Computed values

We ran DFT-r2SCAN on Co5 Cu1 Pt6 (space group Cmmm) and found that its volume is 13.4 Å^3/atom.
When Nb1 O4 Ru1 (space group P-421m) is calculated with MACE-MPA-0 (machine-learned potential), the volume is 11.5 Å^3/atom.